compound, symmetry, method, result
In6MoO12, No. 148, r²SCAN, ratio of bulk modulus to shear modulus 2.55; longitudinal elastic wave velocity (vl) 6.14 km s⁻¹; transverse sound velocity 3.12 km s⁻¹; average elastic wave velocity vm 3.50 km s⁻¹; θ_Debye 451 K; lower limit of lattice thermal conductivity 1.3 W/m·K
Ag2AlInLa4, No. 166, r²SCAN, shear modulus 16.5 GPa; tensile modulus 44.5 GPa; Poisson's ratio (μ) 0.35; ρ_calc 6.53 g/cc; bulk modulus 50.2 GPa; universal anisotropy index (5G_V/GR + KV/KR − 6) 0.96
Gd2Pd6Si, No. 166, r²SCAN, average Gd Bader charge 1.67 e; average Pd Bader charge -0.70 e; average Si Bader charge 0.88 e
Li3PuS4, No. 13, r²SCAN, net magnetization 0.00 μB per atom